{"compound": "Ca3 O5 Si1", "space_group": "P6_3mc", "method": "r²SCAN", "lattice vibrational free energy at 50 K [meV atom⁻¹]": 71, "lattice vibrational free energy at 100 K [meV atom⁻¹]": 70, "lattice vibrational free energy at 200 K [meV atom⁻¹]": 62, "lattice vibrational free energy at 298 K [meV atom⁻¹]": 47, "lattice vibrational free energy at 600 K [meV atom⁻¹]": -36, "lattice vibrational free energy at 1000 K [meV atom⁻¹]": -200}